{"compound": "reduced-density amorphous InGaZnO4 (ρ = 5.53 g cm⁻³)", "system": "O atom (neighbours Ga at 1.84 Å (which has 4 O), In at 2.06 Å (5 O), In at 2.15 Å (4 O); 3.1 Å from the defect) at an O vacancy (charge +1; the missing O was bonded to 2 In and 1 Ga; nearest metals In at 2.0 Å, In at 2.2 Å, Ga at 2.8 Å, Zn at 3.8 Å and Zn at 4.0 Å)", "method": "HSE06 on r2SCAN geometries", "remark": "a learned potential made the glass; this form is never the stable one in HSE06", "s-orbital spin population in the atom's PAW sphere [electrons]": 0.009, "p component of the local spin magnetization in the PAW sphere [electrons]": 0.067}